First-principles data

Compound & System & Theory & Remark & E_rel of the parent crystal (reference: bulk monoclinic P21/c) [meV per cation] \\
\hline
freestanding HfO2 membrane with (111) faces and 5 cation layers, derived from the polar oIII polymorph (Pca2_1) & polar axis: c, adsorbed H2O: 1 per face, cell area: 45 Å² & r2SCAN+rVV10 & not checked against measurements & 44.8 \\